| Crystal | Symmetry | System | Functional | Remark | Result | expt. |
|---|---|---|---|---|---|---|
| monoclinic MoO2Br2 | Cc | isolated sheet, 1-layer slab | HSE06@PBE | - | calculated E_gap 2.33 eV | - |
| Cd5S3SeTe | Cm | neutral Cd vacancy (site 4 of 5), 30-atom cell | PBE+D3 | - | calculated width of the largest electronic gap close to EF 0.712 eV; calculated HOMO-LUMO energy gap ΔEHL 0.000 eV | - |
| tetragonal SnO2 | I-4 | - | r²SCAN | doubtful: it includes the strain energy of another functional's geometry | formation energy -1.45 eV/atom | SnO2 (tetragonal, P42/mnm): formation enthalpy = -580.7 kJ/mol (298 K) |
| diamond cubic Si | Fd-3m | (110) surface, 9.7 Å film, hydrogen-capped | GGA-PBE | - | CBM depth below vacuum 3.65 eV | - |
| monoclinic GaAl3B2N6 | Cm | neutral point defect Ga_{B} (site 1 of 2), 36-site supercell | GGA-PBE | - | calculated width of the largest electronic gap close to EF 3.898 eV; calculated HOMO-LUMO energy gap ΔEHL 3.898 eV | - |
| trigonal ScInO3 | P-3m1 | - | r²SCAN | - | electron effective mass m* 0.46 m_0 | - |
| VNbO4 | I41md | - | GGA-PBE | - | electronic DOS in a window of about ±0.4 eV centered on the Fermi energy 0.394 states/eV per atom; spin polarization near EF 80.26 %; highest spin magnetic moment among all atomic sites 1.620 Bohr magnetons | - |
| orthorhombic K2Au3 | Immm | (100) face, 4.8 Å slab | r²SCAN | - | surface energy γ 0.43 J/m^2 | - |
| Mg | - | (10-11) film, about 11 Å thick, with Cd for the outermost Mg | GGA-PBE | - | work function Φ 3.80 eV | - |
| CuPt-ordered In0.5Ga0.5Sb | - | (11-20) face, 11.4 Å slab | PBE+D3(BJ) | - | calculated minimum direct band gap 0.456 eV | bulk In0.5Ga0.5Sb (alloy, F-43m): band gap = 0.43 eV |
| monoclinic SnGe3Si2N8 | Pm | neutral point defect Sn_{Si} (site 1 of 2), 28-site supercell | HSE06@PBE | - | calculated width of the largest electronic gap close to EF 3.477 eV; calculated HOMO-LUMO energy gap ΔEHL 3.477 eV | - |
| orthorhombic Nb2CN | Pmmn | (010) face, 4.4 Å slab | r²SCAN+rVV10 | - | calculated E_gap 0.00 eV | - |
| orthorhombic ScNbB4 | Pmmm | - | SCAN | - | electronic DOS in a window of about ±0.4 eV centered on the Fermi energy 0.128 states/eV per atom | - |
| trigonal PtNiSi | P3m1 | (11-20) face, 7.8 Å slab | PW91 | - | work function Φ 5.00 eV | - |
| rhombohedral In8P3NAs4 | R3m | - | GGA-PBE | doubtful: it includes the strain energy of another functional's geometry | formation energy -0.13 eV/atom | - |
| CdI2-type SnSe2 | - | isolated sheet, 4 layers thick | LDA | - | CBM depth below vacuum 5.53 eV | SnSe2 (P-3m1): electron affinity = 5.18 eV (n-type) |